DFT results

crystal  space group  case  functional  remark  result
Mg2Cd2TeSe3  C2  -  MACE-MPA-0 (machine-learned potential)  -  shear modulus (Hill average) 14.64 GPa; Young's modulus (Hill average) 39.10 GPa; highest zone-centre vibration of the computed cell 252.8 cm⁻¹; energy of mixing from MgCdSe2 and MgCdTe2 in the I-42d structure 9.734 meV/atom; Poisson's ratio (Hill average) 0.336; longitudinal speed of sound in a polycrystal 3.674 km/s
rhombohedral PbPdF6  R-3m  -  r2SCAN  -  computed band gap 1.75 eV
PtNi2Cu3  P3m1  (11-20) surface, 6.5 Å film  HSE06  -  net moment 0.36 μB/atom
HfIr2Zn  Fm-3m  neutral Ir vacancy, 32-atom cell  PBEsol  -  density of states within about 0.4 eV of the Fermi level 0.258 states/eV per atom
monoclinic Ga6CuPd5  C2/m  neutral missing Ga atom (v_Ga) (8-fold site), 36-atom cell  PBEsol  doubtful: the average over energy may be far from the value at the Fermi level itself, and can even change the other way  density of states within about 0.4 eV of the Fermi level 0.312 states/eV per atom
rhombohedral Cu5Mo  R32  -  v2-sregTM  -  net moment 0.20 μB/atom
SmPdZn  P-62m  -  HSE06  -  net moment 1.96 μB/atom
MoMn2Al  Fm-3m  (110) surface, 8.2 Å film  PBEsol  -  net moment 0.55 μB/atom
orthorhombic Au4MgSr2Ge3  C222  Sn replacing Ge (Sn_Ge) (4-fold site), 1 in 9  MS-B86bl  -  density of states within about 0.4 eV of the Fermi level 0.401 states/eV per atom
hexagonal SnZnSr  P6_3/mmc  Al replacing Zn (Al_Zn), 1 in 8  r2SCAN  -  lattice constant a 4.588 Å; lattice constant c 9.363 Å; mean distance from the doped site to its 3 nearest neighbours 2.680 Å; change in volume per atom 0.809 %
Ca2MgTe3  Immm  -  HSE06  -  density 4.439 g/cm³; mean distance to the nearest neighbour 3.061 Å; lattice constant a 4.391 Å; lattice constant b 6.287 Å; lattice constant c 13.21 Å; mean distance from Te to its 6 nearest neighbours 3.122 Å
In2B3N5  Cm  neutral N vacancy (site 4 of 5), 30-atom cell  HSE06  -  computed widest gap near the Fermi level 0.597 eV; computed gap between filled and empty levels 0.000 eV
cubic MoV4Zr  F-43m  -  HSE06  -  density of states within about 0.4 eV of the Fermi level 0.965 states/eV per atom
MgCd4S3Se2  Cm  Li substituting for Cd (next to 4 Se), 1 in 12  r2SCAN  -  lattice constant a 7.192 Å; lattice constant b 4.154 Å; lattice constant c 17.39 Å; mean distance from the doped site to its 4 nearest neighbours 2.500 Å; change in volume per atom -1.689 %
TaMoC2  P4/mmm  -  LDA  -  volume 10.4 Å³/atom
In6P2As3Sb  P1  neutral In vacancy (site 3 of 6), 24-atom cell  MS1  -  computed gap between filled and empty levels 0.000 eV
orthorhombic AuPdLa2Mg4  Amm2  Pt replacing Au (Pt_Au), 1 in 4  HSE06  doubtful: it includes the strain energy of another functional's geometry  substitution energy -1.03 eV
tetragonal Pd4Ti  I4/m  -  r²SCAN+SOC  -  volume 14.9 Å³/atom
SnLa  -  (001) slab, about 13 Å thick, with Eu for the outermost La  PBEsol  -  spin polarisation near the Fermi level 38.71 %; largest spin moment on one atom 6.911 μB
orthorhombic AgAuLa2Mg4  Amm2  -  r2SCAN  -  density of states within about 0.4 eV of the Fermi level 0.594 states/eV per atom
tetragonal SnZn2Rh4Si  P4/mmm  Sb replacing Sn (Sb_Sn), 1 in 4  r²SCAN+D3(BJ)  -  substitution energy 0.50 eV
Pt5Ni4  -  (001) film, about 8 Å thick ({210} on the underlying cubic axes)  HSE06  -  net moment 0.72 μB/atom
cubic RhNaK2F6(110) slab  Fm-3m  8.9 Å film  HSE06  -  mean distance to the nearest neighbour 2.143 Å; distance between the film's outermost nuclei 8.486 Å; shortest distance between two atoms 1.937 Å
Cs2CaICl3  Immm  -  WC  -  energy of formation -2.27 eV/atom
orthorhombic Ti5Hf5Ge6  Amm2  neutral missing Ge atom (v_Ge) (site 3 of 4), 32-atom cell, from the pure elements  HSE06  doubtful: it includes the strain energy of another functional's geometry  defect formation energy 4.46 eV
monoclinic Cu4Sc2YLaO8  C2/m  -  BEEF-vdW  doubtful: it includes the strain energy of another functional's geometry  energy of formation -2.36 eV/atom
Mn5NiS8  I-4m2  Fe substituting for Mn (4-fold site), 1 in 10  r2SCAN  doubtful  substitution energy 0.45 eV
monoclinic K2HSBr  P2_1/m  neutral interstitial Ne (Ne_i), 40-atom cell  HSE06  -  computed widest gap near the Fermi level 4.588 eV; computed gap between filled and empty levels 4.588 eV
Nb4Co3Rh  Fmm2  -  HSE12s+SOC  -  computed band gap 0.00 eV
trigonal AlAuNiHf  P-3m1  Sc replacing Hf (Sc_Hf), 1 in 8  HSE06  -  density of states within about 0.4 eV of the Fermi level 0.308 states/eV per atom
MgSc2Ir  P4/mmm  (110) surface, 17.6 Å film  PET-OMAD-S (machine-learned potential)  -  surface energy 1.12 J/m2
WNiP  P31m  As substituting for P (3-fold site), 1 in 9  WC  -  density of states within about 0.4 eV of the Fermi level 0.596 states/eV per atom